DFT results

IrS$_{4}$Sb (space group C2/m, no. 12) | DFT-HSE06 | optical permittivity ε$_{opt}$ 9.11 | optical refractive index 3.02 | birefringence Δn 1.005 | normal-incidence reflectance below the band gap 0.252 | electronic polarizability volume 21.8 Å³ per formula unit
SmPd2Ge2 (space group I4/mmm) | DFT-r2SCAN | T$_{c}$ (μ* = 0.10, no 4f moments) 1.5 K | T$_{c}$ (μ* = 0.16, no 4f moments) 0.46 K
Ba$_{4}$Nb$_{2}$O$_{12}$W (space group R3m, no. 160), n-type carriers | HSE06+SOC | thermopower at 600 K for a doping level of 1e+18 cm⁻³ -650 μV K⁻¹ | thermopower at 600 K for a doping level of 1e+19 cm⁻³ -453 μV K⁻¹ | thermopower at 600 K for a doping level of 1e+20 cm⁻³ -264 μV K⁻¹ | thermopower at 600 K for a doping level of 1e+21 cm⁻³ -140 μV K⁻¹
CdSO4·H2O (space group P21/c), for T = 300 K | DFT-r2SCAN | κ$_{ph}$ ∥ a 1.9 W m-1 K-1 | κ$_{lat}$ (b axis) 1.6 W m-1 K-1 | κ$_{L}$ along c 1.2 W m-1 K-1